orthorhombic Ba$_{2}$ZnP$_{2}$ (Ibam); G0W0 from r²SCAN; G0W0-corrected r2SCAN minimum direct band gap 1.58 eV; G₀W₀/r²SCAN gap difference E$_{g}$(direct) − E$_{g}$(fundamental) 0.16 eV
Sc2CF2 (R-3m), start: r²SCAN; G0W0 from r²SCAN; G0W0-corrected r2SCAN minimum direct band gap 2.56 eV; G₀W₀/r²SCAN gap difference E$_{g}$(direct) − E$_{g}$(fundamental) 0.45 eV
NaBe2F5 (Cc), start: r²SCAN; G0W0 from r²SCAN; G0W0-corrected r2SCAN minimum direct band gap 12.53 eV; G₀W₀/r²SCAN gap difference E$_{g}$(direct) − E$_{g}$(fundamental) 0.03 eV
cubic RbCl (Pm$\bar{3}$m); G0W0 from r²SCAN; G0W0-corrected r2SCAN minimum direct band gap 8.41 eV; G₀W₀/r²SCAN gap difference E$_{g}$(direct) − E$_{g}$(fundamental) 0.09 eV; vs experiment: RbCl (Fm-3m): band gap 8.29 eV